Computed values

## SeTeU in Pnma, No. 62
PBEsol+SOC results
N(E) within ~0.4 eV of E_F: 1.748 states/eV per atom
maximum local spin moment: 1.644 μB
magnitude of the largest atomic orbital magnetic moment: 2.191 μB

## Ni6PdPt5 in Immm, No. 71
PBEsol results
enthalpy of formation: -0.1 eV per atom

## Cu2GeSeTe2 in Cmc21, No. 36, neutral germanium-on-selenium antisite, 36-atom cell
r2SCAN results
average displacement of first-nearest-neighbor atoms away from the defect site: -0.035 Å
largest displacement of a host atom: 0.205 Å

## Ag2Cu in Fmmm, (110) surface, 7.6 Å film
BEEF-vdW results
work function Φ: 4.4 eV

## MoS4Ti in P-6m2, No. 187, niobium-for-titanium substitution, 25% Nb
GFN1-xTB (tight binding) results
remark: doubtful: it relaxed to a cell whose proportions differ from the given one's by over 8%
N(E) within ~0.4 eV of E_F: 0.424 states/eV per atom

## (010)-oriented Ge3Pt6Si surface in Amm2, No. 38, 3.5 Å film
HSE03 results
remark: doubtful: it includes the strain energy of another functional's geometry
surface energy per unit area: 0.8 J m-2

## Co5NiS8 in F-43m, No. 216, gold-for-nickel substitution, 1 in 4
HSE06 results
remark: doubtful: the cells may be in different spin or electronic states, so their differences needn't come from the stated change
substitution energy E_sub: 0.4 eV

## SrPtIn in P31m, Pb substituting for In, 1 in 9
PET-MAD-S 1.6 (machine-learned potential) results
substitution energy E_sub: 0.3 eV

## Cl2CsLi in P4/nmm, No. 129
TPSSh results
calculated largest energy gap near the Fermi level: 6.404 eV
calculated gap between the highest occupied and lowest unoccupied levels: 6.404 eV

## RuV4W, (110) slab, about 8 Å thick
HSE12 results
calculated band gap: 0.0 eV

## Al2GaInP4 in I-4, No. 82, neutral phosphorus self-interstitial, 32-atom cell
r2SCAN+D3(BJ) results
calculated largest energy gap near the Fermi level: 0.587 eV
calculated gap between the highest occupied and lowest unoccupied levels: 0.000 eV

## Au6GaZn in C2/m, No. 12, neutral gold monovacancy (next to 8 Au, 2 Ga and 2 Zn), 32-atom cell, from the pure elements
N12 results
remark: doubtful: it includes the strain energy of another functional's geometry
E_form: 0.6 eV

## Au2GeSb in R-3m, No. 166, neutral antimony monovacancy, 28-atom cell, from the pure elements
r2SCAN results
remark: doubtful: the cell's symmetry or starting geometry may have kept it from a lower structure
E_form: 1.2 eV

## Sc6InGa5 in Immm, neutral Sc-on-Ga antisite (site 1 of 3), 24-atom cell
N12 results
N(E) within ~0.4 eV of E_F: 0.802 states/eV per atom

## (100)-oriented AuZr8 surface in I4/mmm, No. 139, 19.1 Å film
PBEsol results
work function Φ: 3.4 eV

## As5BGa2In2 in Cm, No. 8, nitrogen-for-arsenic substitution (site 2 of 5), 1 in 15
r2SCAN+D3(BJ)+SOC results
remark: doubtful: it includes the strain energy of another functional's geometry
substitution energy E_sub: 0.8 eV

## BrCl2NbO in C2, No. 5, neutral niobium monovacancy, 30-atom cell, from the pure elements
HSE06+D3(BJ) results
remark: doubtful: it includes the strain energy of another functional's geometry
E_form: 10.4 eV

## HfZrCN in P4mm, neutral C vacancy (next to 5 Hf and 1 Zr), 48-atom cell, from the pure elements
r2SCAN results
E_form: 2.1 eV

## Rh3Si in I4/mcm, No. 140
HSE06 results
remark: doubtful: it includes the strain energy of another functional's geometry
enthalpy of formation: -0.7 eV per atom

## As2BiP2Sb3Sc8 in C2/m, No. 12
r2SCAN results
atomic volume: 23 Å³/atom

## AlAu3Sr2Zn4 in C222, No. 21
PBEsol results
N(E) within ~0.4 eV of E_F: 0.439 states/eV per atom

## 1T-PtS2 in P-3m1, No. 164, hafnium-for-platinum substitution, 1 in 9
GW (G₀W₀@r2SCAN) results
calculated largest energy gap near the Fermi level: 1.629 eV
calculated gap between the highest occupied and lowest unoccupied levels: 1.629 eV
experiment: undoped PtS2 (P-3m1): band gap 0.95 eV

## Fe4Mn3 in R3m, No. 160
PBEsol+DMFT results
remark: not the ground state
largest local d moment surviving at long times in the paramagnet: 3.044 μB
instantaneous d-shell moment (maximum over sites): 3.363 μB

## SrTe2 in I4/mcm, (100) surface, 3.5 Å film
r2SCAN+SOC results
CBM depth below vacuum: 3.6 eV